First-principles data

- V2PdPt5 in Pbam: r2SCAN electrons per atom (filled shells, V 3d) 3.7, band centre from the Fermi level (filled shells, V 3d) -2.11 eV, electrons per atom (filled shells, Pd 4d) 9.2, band centre from the Fermi level (filled shells, Pd 4d) -3.42 eV, electrons per atom (filled shells, Pt 5d) 8.9, band centre from the Fermi level (filled shells, Pt 5d) -3.81 eV
- MnFe6Ge6 in P6/mmm: r2SCAN electrons per atom (filled shells, Mn 3d) 5.6, band centre from the Fermi level (filled shells, Mn 3d) -3.35 eV, electrons per atom (filled shells, Fe 3d) 6.8, band centre from the Fermi level (filled shells, Fe 3d) -2.95 eV, electrons per atom (filled shells, Ge 4s) 1.5, band centre from the Fermi level (filled shells, Ge 4s) -9.39 eV
- Au₂HfIn in P4/mmm, #123: r2SCAN electrons per atom (filled shells, In 5p) 2.3, band centre from the Fermi level (filled shells, In 5p) -4.04 eV
- FeGeF₆ in P1̄, #2: r2SCAN+U electrons per atom (filled shells, Fe 3d) 6.1, band centre from the valence band top (filled shells, Fe 3d) -3.28 eV, electrons per atom (filled shells, Ge 4s) 0.5, band centre from the valence band top (filled shells, Ge 4s) -10.37 eV, electrons per atom (filled shells, Ge 4p) 0.7, band centre from the valence band top (filled shells, Ge 4p) -7.51 eV
- C₆H₁₀N₈O₁₂Sr in C2/c, #15: r2SCAN+rVV10 electrons per atom (filled shells, C 2p) 2.4, band centre from the valence band top (filled shells, C 2p) -4.88 eV, electrons per atom (filled shells, O 2p) 4.6, band centre from the valence band top (filled shells, O 2p) -3.53 eV, electrons per atom (filled shells, N 2p) 2.8, band centre from the valence band top (filled shells, N 2p) -5.23 eV
- Y₂Pd₃Au₂ in C2/m, #12: r2SCAN electrons per atom (filled shells, Y 4d) 2.1, band centre from the Fermi level (filled shells, Y 4d) -2.77 eV, electrons per atom (filled shells, Pd 4d) 9.4, band centre from the Fermi level (filled shells, Pd 4d) -2.73 eV, electrons per atom (filled shells, Au 5d) 9.6, band centre from the Fermi level (filled shells, Au 5d) -4.62 eV
- SnSbTe3 in P21/m: r2SCAN+rVV10 electrons per atom (filled shells, Sn 5s) 1.7, band centre from the Fermi level (filled shells, Sn 5s) -6.71 eV, electrons per atom (filled shells, Sn 5p) 2.2, electrons per atom (filled shells, Sb 5s) 1.9, band centre from the Fermi level (filled shells, Sb 5s) -8.98 eV, electrons per atom (filled shells, Sb 5p) 2.8
- La₂Ir₄GeP₃ in P4̄m2, #115: r2SCAN electrons per atom (filled shells, La 5d) 2.3, band centre from the Fermi level (filled shells, La 5d) -3.22 eV, electrons per atom (filled shells, La 4f) 0.2, band centre from the Fermi level (filled shells, La 4f) -2.21 eV, electrons per atom (filled shells, Ir 5d) 7.9, band centre from the Fermi level (filled shells, Ir 5d) -3.49 eV
- (NH₄)₂PO₃F·H₂O in P2₁/c, #14: r2SCAN+rVV10 electrons per atom (filled shells, N 2p) 4.3, band centre from the valence band top (filled shells, N 2p) -6.41 eV, electrons per atom (filled shells, H 1s) 0.4, band centre from the valence band top (filled shells, H 1s) -6.61 eV, electrons per atom (filled shells, P 3p) 1.1, band centre from the valence band top (filled shells, P 3p) -4.45 eV
- CaGeSiO₅ in C2/c, #15: r2SCAN electrons per atom (filled shells, Ge 4s) 0.6, band centre from the valence band top (filled shells, Ge 4s) -8.21 eV, electrons per atom (filled shells, Ge 4p) 1.0, band centre from the valence band top (filled shells, Ge 4p) -5.16 eV, electrons per atom (filled shells, Si 3p) 0.9, band centre from the valence band top (filled shells, Si 3p) -4.37 eV
- Remeika phase La₃Rh₄Sn₁₃: r2SCAN electrons per atom (filled shells, Sn 5s) 1.5, band centre from the Fermi level (filled shells, Sn 5s) -7.31 eV, electrons per atom (filled shells, Sn 5p) 2.5, band centre from the Fermi level (filled shells, Sn 5p) -3.08 eV
- Ta4FeSi3 in I4/mcm: r2SCAN electrons per atom (filled shells, Ta 5d) 4.2, band centre from the Fermi level (filled shells, Ta 5d) -2.79 eV, electrons per atom (filled shells, Fe 3d) 6.8, band centre from the Fermi level (filled shells, Fe 3d) -2.88 eV, electrons per atom (filled shells, Si 3p) 3.0, band centre from the Fermi level (filled shells, Si 3p) -4.23 eV